Computed values

- BeMnSbCl (Cm): rev-vdW-DF2 mean distance between the antimony site and the 4 closest atoms 2.543 Å
- SbPO₅ (Cc): DFT (PBE) mean distance between the antimony site and the 4 closest atoms 1.920 Å
- SbB₃N₄ (Pm): rev-vdW-DF2 mean distance between the antimony site and the 4 closest atoms 2.320 Å
- Ga₇SbAs₈ (Pm): r2SCAN meta-GGA mean distance between the antimony site and the 4 closest atoms 2.781 Å
- In₅GaSb₆ (Cm): DFT (PBE) mean distance between the antimony site and the 4 closest atoms 2.844 Å
- Sn₂Sb₂O₇ (P2₁/c): DFT (PBEsol) mean distance between the antimony site and the 4 closest atoms 1.933 Å
- Ga2Al3Sb5 (C2): DFT (PBEsol) mean distance between the antimony site and the 4 closest atoms 2.658 Å
- In₅GaSb₃As₃ (Cm): DFT (PBEsol) mean distance between the antimony site and the 4 closest atoms 2.788 Å
- Ga₅AlN₅Sb (Cm): DFT (PBE) mean distance between the antimony site and the 4 closest atoms 2.812 Å
- SbAlP₂ (Cm): DFT (PBEsol) mean distance between the antimony site and the 4 closest atoms 2.747 Å
- BSbO4 (I-4): DFT (PBEsol) (remark: doubtful) mean distance between the antimony site and the 4 closest atoms 1.902 Å
- GaAl5Sb6 (Pm): DFT (PBEsol) mean distance between the antimony site and the 4 closest atoms 2.668 Å
- SbB₅N₆ (P3m1): DFT (PBE) (remark: doubtful) mean distance between the antimony site and the 4 closest atoms 2.194 Å
- SbAl5P3As3 (Cm): DFT (PBE) mean distance between the antimony site and the 4 closest atoms 2.734 Å
- In₂GaSb₃ (Cc): DFT (PBE) mean distance between the antimony site and the 4 closest atoms 2.814 Å
- In2Al2SbAs3 (Pm): DFT-LDA mean distance between the antimony site and the 4 closest atoms 2.661 Å
- MnSbTe3 (C2/m): rev-vdW-DF2 mean distance between the antimony site and the 4 closest atoms 2.997 Å
- GaAl2N2Sb (P21): DFT (PBE) mean distance between the antimony site and the 4 closest atoms 2.672 Å
- In₄AlGa₃N₇Sb (Pm): DFT (PBE) mean distance between the antimony site and the 4 closest atoms 2.603 Å
- InGaAlSb3 (Cm): DFT (PBE) mean distance between the antimony site and the 4 closest atoms 2.754 Å
- In₂AlGaSb₃As (Cm): r2SCAN meta-GGA mean distance between the antimony site and the 4 closest atoms 2.730 Å
- B₂NSb (Cm): DFT (PBE) mean distance between the antimony site and the 4 closest atoms 2.383 Å